- Mg3HfNi4 [P4/mmm]: DFT-PBEsol (remark: without LO-TO splitting) highest-frequency Γ mode without LO–TO splitting 339 1/cm
- intermetallic LaCoZn [P-62m], (10-10) slab, 18.2 Å slab: DFT-PBEsol density of states N(E) averaged over approximately EF ± 0.2 eV 0.651 states/eV per atom
- intermetallic SrCa3Mg [Pm-3m], europium substitutional on strontium (Eu_Sr), 1 out of 6: SCAN+rVV10 density of states N(E) averaged over approximately EF ± 0.4 eV 1.028 states/eV per atom, spin polarisation near the Fermi level 10.68 %, net magnetic moment of the simulation cell (spin only) 5.878 Bohr magnetons, largest local spin magnetic moment μ_spin 6.834 Bohr magnetons
- Pt3Cu7 [C2/m]: PET-OMat-S (machine-learned potential) lowest q = 0 optical phonon frequency ν_opt (minus sign if imaginary) 64.58 1/cm
- KNaPb2Br6 (potassium sodium lead bromide) [R3], antimony substitutional on lead (Sb_Pb) (site 1 of 2), 1 out of 6: DFT-HSE06 computed widest gap in the density of states around EF 2.175 eV, computed gap between the highest occupied and lowest unoccupied levels 0.000 eV, net magnetic moment of the simulation cell (spin only) 1 Bohr magnetons, largest local spin magnetic moment μ_spin 0.508 Bohr magnetons
- AlYCO [P6_3mc], neutral missing carbon atom (v_C), 32-site supercell: DFT-PBEsol (remark: doubtful) net magnetic moment of the simulation cell (spin only) 0.254 Bohr magnetons, largest local spin magnetic moment μ_spin 0.017 Bohr magnetons
- Ta3V3SiGe2 [P-62m]: BLYP (remark: doubtful: it includes the strain energy of another functional's geometry) formation energy per atom -0.2 eV/atom
- LiLuS2 (lithium lutetium sulfide) [R-3m], phosphorus substitutional on sulfur (P_S), 1 out of 14: DFT-HSE06 computed widest gap in the density of states around EF 1.396 eV, computed gap between the highest occupied and lowest unoccupied levels 0.847 eV, net magnetic moment of the simulation cell (spin only) 1 Bohr magnetons, largest local spin magnetic moment μ_spin 0.530 Bohr magnetons